Calculated properties

With DFT-HSE06, we obtain for H_i near the interface of In0.5Ga0.5P grown pseudomorphically on GaAs(001) (in the GaAs, 4.2 Å from interface 1, relaxed at charge +1 with bonds to 1 As + 1 Ga and at charge -1 with bonds to 1 Ga) (remark: one site in one model; this method missed its lab check) an isotropic part of the 75As hyperfine tensor at the atom with the largest spin, charge state 0 of 324.1 MHz.
With optB88-vdW//rev-vdW-DF2, we obtain for the reaction SiH4* → SiH3* + H* on Rh(111) precovered with 2.5 Me-amd per nm² (1.57 nm² cell, Me-amd: N,N'-dimethylacetamidinate) (remark: the same calculation in rev-vdW-DF2 missed its lab check on clean surfaces' barriers; a bond is so stretched that an adsorbate may be little more than its pieces; the path may rise further; only an estimate, as no saddle converged) a reverse activation energy relative to the separately adsorbed products of 2.43 eV.